Relaxed structures from a DFT study of a free-standing 1.1 nm thick (100) film of CoSi (P213); 20 atomic layers, both faces Co/Si-terminated and cut 0.87 Å above the next Co/Si layer, with 5.2 Cl atoms/nm² adsorbed in an ordered layer on the top face

They can include metastable forms, forms that only their symmetry keeps from distorting, and reference structures, such as a clean host or a free molecule. Many lattices were held, and may come from another functional.

A film (1 Cl, 10 Co and 10 Si atoms), relaxed in PBEsol:
21
Lattice="4.3833 0 0 0 4.3833 0 0 0 24.7" pbc="T T F"
Co 0.615 0.659 7.611
Si 1.415 2.838 7.577
Si 2.816 0.714 8.212
Co 3.645 2.873 8.401
Si 0.621 1.547 9.714
Co 1.502 3.775 9.694
Si 3.639 3.751 10.524
Co 2.76 1.602 10.571
Co 0.576 0.692 11.861
Si 1.444 2.926 11.917
Si 2.82 0.739 12.726
Co 3.685 2.878 12.775
Co 1.513 3.793 14.049
Si 0.622 1.552 14.113
Si 3.639 3.719 14.948
Co 2.757 1.572 14.966
Co 0.621 0.69 16.201
Si 1.415 2.927 16.376
Co 3.632 2.828 17.064
Si 2.861 0.606 17.157
Cl 2.971 1.778 19.039

A film (1 Cl, 10 Co and 10 Si atoms), relaxed in r2SCAN:
21
Lattice="4.3833 0 0 0 4.3833 0 0 0 24.7" pbc="T T F"
Co 0.614 0.652 7.613
Si 1.418 2.832 7.585
Si 2.813 0.713 8.21
Co 3.646 2.87 8.407
Si 0.62 1.548 9.714
Co 1.5 3.777 9.694
Si 3.638 3.755 10.527
Co 2.758 1.606 10.572
Co 0.576 0.695 11.86
Si 1.444 2.927 11.916
Si 2.819 0.743 12.725
Co 3.684 2.882 12.775
Co 1.517 3.8 14.048
Si 0.623 1.559 14.106
Si 3.643 3.724 14.949
Co 2.757 1.576 14.963
Co 0.622 0.702 16.193
Si 1.417 2.943 16.372
Co 3.634 2.829 17.054
Si 2.861 0.606 17.156
Cl 2.967 1.721 19.06

A film (1 Cl, 10 Co and 10 Si atoms, net moment 0.2 μB), relaxed in r2SCAN:
21
Lattice="4.3833 0 0 0 4.3833 0 0 0 24.7" pbc="T T F"
Si 1.428 2.834 7.545
Co 0.598 0.632 7.567
Si 2.794 0.701 8.161
Co 3.656 2.85 8.413
Si 0.623 1.552 9.706
Co 1.501 3.786 9.686
Si 3.638 3.764 10.507
Co 2.751 1.619 10.581
Co 0.568 0.687 11.866
Si 1.438 2.926 11.914
Si 2.817 0.745 12.724
Co 3.68 2.881 12.802
Si 0.623 1.557 14.113
Co 1.529 3.802 14.052
Co 2.747 1.59 14.966
Si 3.649 3.727 14.968
Co 0.632 0.699 16.197
Si 1.428 2.942 16.409
Co 3.64 2.838 17.068
Si 2.866 0.609 17.177
Cl 2.964 1.718 19.077

A film (1 Cl, 10 Co and 10 Si atoms), relaxed in PBEsol:
21
Lattice="4.3833 0 0 0 4.3833 0 0 0 24.7" pbc="T T F"
Co 0.688 0.588 7.649
Si 1.488 2.767 7.613
Si 2.889 0.642 8.248
Co 3.718 2.799 8.439
Co 1.58 3.701 9.734
Si 0.699 1.474 9.75
Co 2.839 1.526 10.608
Si 3.718 3.676 10.56
Co 0.663 0.614 11.899
Si 1.528 2.85 11.954
Si 2.908 0.662 12.758
Co 3.772 2.806 12.814
Si 0.715 1.476 14.147
Co 1.599 3.719 14.089
Co 2.854 1.511 14.987
Si 3.716 3.652 14.993
Co 0.699 0.592 16.256
Si 1.496 2.814 16.423
Co 3.697 2.699 17.135
Si 2.918 0.553 17.205
Cl 3.212 3.702 19.095

A film (1 Cl, 10 Co and 10 Si atoms, net moment 0.1 μB), relaxed in r2SCAN:
21
Lattice="4.3833 0 0 0 4.3833 0 0 0 24.7" pbc="T T F"
Co 0.68 0.557 7.605
Si 1.51 2.759 7.582
Si 2.876 0.625 8.203
Co 3.737 2.774 8.448
Si 0.706 1.476 9.742
Co 1.581 3.708 9.723
Si 3.719 3.688 10.541
Co 2.836 1.542 10.618
Co 0.651 0.606 11.903
Si 1.52 2.847 11.948
Si 2.9 0.665 12.754
Co 3.765 2.805 12.84
Si 0.705 1.475 14.148
Co 1.608 3.725 14.087
Co 2.833 1.522 14.983
Si 3.711 3.654 15.016
Co 0.709 0.582 16.245
Si 1.505 2.807 16.469
Co 3.7 2.698 17.138
Si 2.926 0.549 17.228
Cl 3.221 3.76 19.136
